With r²SCAN, we obtain for an O atom (bonded to 2 In and 1 Zn; 2.89 Å from the defect) at an O vacancy holding one H (charge -1; as H on metal; the missing O was bonded to 2 In and 1 Ga; nearest metals Ga at 1.6 Å, In at 2.3 Å, Ga at 3.3 Å, In at 3.6 Å and In at 3.7 Å) in low-density a-InGaZnO<sub>4</sub> (ρ = 4.75 g/cm³) (remark: such values missed their lab check; a learned potential made the glass; metals trap two of the electrons, and in HSE06 such forms are almost never as stable as charge +1) a C_Q(¹⁷O) of 4.98 MHz and an EFG asymmetry parameter η of 0.40.